Calculated properties

Compound, Space group, Method, Remark, Excess enthalpy over a mechanical mixture of P2/m TaNb2Mo3 and P2/m TaNb2W3 [meV/atom]
monoclinic Ta2Nb4Mo5W, Cm, TM, doubtful: it includes the strain energy of another functional's geometry, -0.187